{"compound": "Ti₂Ta₂N₃", "space_group": "#139", "method": "AM05", "calculated VBM–CBM gap [eV]": 0.00}